{"formula": "maricite-type VMgAgO₄", "case": "silicon atom occupying a vanadium lattice site (Si_{V}), chemical potentials set by the host's decomposition products", "xc": "r²SCAN with HSE06 band edges", "remark": "further charges may be stable", "defect formation energy with EF halfway between the VBM and CBM [eV]": 0.39}
{"formula": "cubic Au₃Sc₃Sb₄", "sg": "I-43d", "case": "Au-197 Moessbauer spectrometry", "xc": "r²SCAN", "Au Mössbauer ΔEQ [mm/s]": 0.22, "Vzz at the Au nucleus [×10²¹ V/m²]": 2.08, "EFG asymmetry (Au)": 0.00}